Simulation summary

| Crystal | Space group | Method | Formation energy [eV per atom] | lab value |
|---|---|---|---|---|
| Sr2SnTiO6 | Pmm2 | SevenNet-l3i5 (machine-learned potential) | -2.66 | - |
| rock-salt barium monoselenide | #225 | PBE+D3 | -2.10 | formation enthalpy -89 kcal/mol (298.15 K) |
| Hf₂ZrNbN₄ | #187 | PBEsol | -1.75 | - |
| AuAgGa₂ | #225 | PBEsol | -0.06 | - |